- zinc-blende InP (space group F-43m), interstitial Sb, in the lowest form on its migration path: HSE (remark: a rival form or path lies close; the same calculation in r2SCAN missed its lab check) lowest principal value of the defect elastic dipole, q = +1, Fermi energy at the valence-band maximum (expansion positive) 9.1 eV, median eigenvalue of Pij for q = +1 and EF = Ev (positive = lattice expansion) 15.7 eV, maximum eigenvalue of the elastic dipole tensor Pij for q = +1 and EF = E_VBM (positive = expansive) 23.5 eV
- reaction HCl* + O* → OH* + Cl* on Al/Cu-terminated θ-CuAl2(101): harmonic transition-state theory on RPBE//rev-vdW-DF2 log10 k_fwd (s⁻¹ per site, unit coverages) at 200 °C 9.8, log10 k_fwd (s⁻¹ per site, unit coverages) at 300 °C 10.0, log10 k_fwd (s⁻¹ per site, unit coverages) at 400 °C 10.2, lg(k_rev/s⁻¹) at 300 °C, site-normalised, unit coverages 2.1
- HfO4Zr (space group Cmmm, orthorhombic), F_{O} center, at the 4g position coordinated by 1 Hf and 2 Zr atoms, mean bond length 2.10 Å: HSE (remark: a lower state may be missing; a charge may not be stable; the carriers may be the host's own; the host's gap may be too narrow; this method missed its lab check) (0/-1) thermodynamic transition level below the conduction band edge 0.10 eV
- baddeleyite-type HfO2, (F_{O}–Ti_{Hf}) defect complex, charge -1, spin 1, on the O site with 3 Hf at a mean 2.08 Å, about C1 symmetry, nucleus: O with 3 Hf at 2.09 to 2.21 Å and 1 Ti at 2.24 Å, 2.24 Å from the atom with the most spin: r2SCAN on HSE06 geometries (remark: in a test radical the isotropic part was over 25% off the all-electron value) a_iso(¹⁷O) -0.68 MHz, ¹⁷O dipolar hyperfine coupling T (A∥ = a_iso + 2T) -1.36 MHz
- GaN, (Fe_{Ga}–Sc_{Ga}) defect complex, charge +1, spin 2, about C1 symmetry, nucleus: Ga with 4 N at 1.92 to 1.97 Å, 3.24 Å from the atom with the most spin: HSE (remark: the isotropic part lacks core polarization) ⁶⁹Ga isotropic hyperfine coupling 16.0 MHz, b(⁶⁹Ga) (axial hf term, A∥ = a + 2b) 1.69 MHz
- Nb2N (space group P-31m), O trapped at a vacancy of N, the lowest of the inequivalent N sites, O next to 6 Nb: r²SCAN lowest of the three local vibrational mode energies of O (host atoms fixed) 52 meV, O vibrational energy ħω (middle of three modes, frozen host lattice) 56 meV, highest O vibrational frequency ħω in the rigid-lattice approximation 56 meV
- zinc-blende ZnS (space group F-43m), Si on S's site: DD-RSH-CAM (remark: a further charge may be stable) maximum stable charge state 4 e, lowest stable charge state -2 e
- beta-N4Si3, Rh_{i} center, charge +1, spin 1, about S6 symmetry, nucleus: N with 3 Si at 1.76 Å and 1 Rh at 2.46 Å, 2.46 Å from the atom with the most spin, mean of 6 alike: HSE nitrogen-14 hyperfine interaction tensor eigenvalue closest to zero 5.19 MHz, ¹⁴N A-tensor eigenvalue of intermediate magnitude 5.21 MHz, A(¹⁴N) principal value (largest in magnitude) 10.7 MHz, core-polarization correction to the ¹⁴N Fermi-contact hyperfine coupling -1.46 MHz
- MgO, (Sc_{Mg}–Va_{Mg}) defect complex, charge +1, spin 1, about C2v symmetry, nucleus: O with 5 Mg at 2.04 to 2.08 Å, 3.04 Å from the atom with the most spin, mean of 2 alike: r2SCAN on HSE06 geometries (remark: HSE06, which gave the structure, may spread the hole too far) eQV_zz/h at the ¹⁷O nucleus -1.94 MHz, local spin population from Voronoi analysis 0.159 electrons
- diamond-cubic Ge (space group Fd-3m), Sn on Ge's site next to interstitial H, at the measured lattice, charge 0, spin 1/2, about C3v symmetry, nucleus: Ge with 4 Ge at 2.44 to 2.45 Å and 1 H at 2.77 Å, 3.97 Å from the atom with the most spin, mean of 3 alike: r2SCAN on HSE06 geometries (remark: this charge is never the stable one; sensitive to the k-mesh) local spin population from Voronoi analysis 0.046 electrons
- the gas-phase protolysis Al(CH3)2Cl + CH3C(O)OH → Al(CH3C(O)O)(CH3)Cl + CH4: transition-state theory with Eckart tunneling on ωB97M-V//ωB97X-D3(BJ) (remark: this method missed its lab check on rates; in ωB97M-V at 300 °C it's limited by collisions, so only an upper bound; overstated, as the saddle lies below the reactants) log10 of the per-collision reaction probability at 100 °C in the high-pressure limit 0.0, log10 of the per-collision reaction probability at 200 °C in the high-pressure limit 0.0, log10 of the per-collision reaction probability at 300 °C in the high-pressure limit 0.0, log10 of the per-collision reaction probability at 400 °C in the high-pressure limit -0.3
- sliding vdW homobilayer of GaS (0° twist, initial stacking AbbA BccB, final stacking AbbA CaaC), layers pressed together at 2 GPa, registry given from bottom to top, anions as capital letters: r2SCAN+rVV10 (remark: this method missed its lab check) width of a shear stacking boundary according to the Frenkel-Kontorova model 3.14 nm